Compound; Case; Method; Remark; Result
rearranged form of bare monoclinic HfO2(001), then modified (O replaced by 2 F: 5.7 per nm²); recoil ejection of F from the surface, kick along the outward normal to the F atom, which has 1 F-Hf bond to the surface and is outermost, 1.06 nm² cell at 0 K; HSE06 on r²SCAN geometries; not checked against measurements; frozen-atom removal energy (to take neutral F far away with every atom frozen) 7.10 eV
Si(111):H (1 H on each outermost Si); recoil ejection of SiH from the surface, same velocity given to every atom of SiH at 50° from the outward normal, random unshadowed azimuth, Si-Si bonds to the surface: 3, Si 1.50 Å beneath the highest atom, 1.15 nm² cell, T = 0 K; r²SCAN+rVV10 on r²SCAN geometries; the same calculation in r2SCAN missed its lab check on differences between elements' cohesive energies; frozen-atom removal energy (to take neutral SiH far away with every atom frozen) 7.11 eV
initially bare TiN(100), then modified (N replaced by 2 O: 5.6 per nm²); recoil ejection of TiO from the surface, kick along the outward normal to the group TiO as a whole with ligands that it shared with its neighbours, which has 3 Ti-N, 2 Ti-O and 1 O-Ti bonds to the surface and whose Ti lies 1.77 Å below the highest atom, 0.71 nm² cell at 0 K; RPBE on r²SCAN geometries; not checked against measurements; frozen-atom removal energy (to take neutral TiO far away with every atom frozen) 7.62 eV